With r²SCAN, we obtain for the (0 0 1) surface of orthorhombic ZrMoN₂ [Pnma, No. 62] (outermost layer Zr, subsurface N) a work function of 3.7 eV.
With r²SCAN, we obtain for the (1 1 0) surface of orthorhombic EuSi₆ [Cmcm, No. 63] (outermost layer 2 Si, subsurface 2 Si and Eu) a work function of 4.0 eV.
With r²SCAN, we obtain for the (0 0 1) surface of tetragonal SrIrPtSn₂ [P4/nmm, No. 129] (outermost layer a half layer of Sr, subsurface Ir) a work function of 2.8 eV.
With r²SCAN, we obtain for the (10-10) surface of Mn2Ge [P63/mmc] (ending in MnGe over 2 Mn) a work function of 4.2 eV.
Calculations on the (1 0 0) surface of orthorhombic Pt₂Ge₃ [Pnma, No. 62] (outermost layer Pt, subsurface Ge, Ge and Pt) with r²SCAN yield a work function of 4.7 eV.
Calculations on the (110) surface of Ca2Pd2Al [C2/c] (ending in Ca over Pd) with r²SCAN yield a work function of 2.5 eV.
With r²SCAN, we obtain for the (1 0 0) surface of tetragonal YCu₄Al₈ [I4/mmm, No. 139] (outermost layer a half layer of Al, subsurface Al and 4 Cu) a work function of 4.5 eV.
With r²SCAN, we obtain for the (0 0 1) surface of orthorhombic Sc₆GeS₄ [Cmcm, No. 63] (outermost layer a half layer of S, subsurface Sc and S) a work function of 3.4 eV.